DFT results

We ran HSE06 on KNpV₂O₈ (C2/m) and found that its calculated E_g is 2.81 eV.
We ran r2SCAN+rVV10 on NaPb₂BiBr₈ (P2/m) and found that its NN Bi–Br separation is 2.87 Å, its NN Pb–Br separation is 2.93 Å and its NN Na–Br separation is 2.95 Å.